{"formula": "Sn3Ge4Se2Te5", "sg": "Cm", "case": "Ga substituting for Sn (site 2 of 3), 1 in 9", "xc": "DFT (r2SCAN)", "remark": "doubtful: it includes the strain energy of another functional's geometry", "substitutional energy [eV]": 0.0}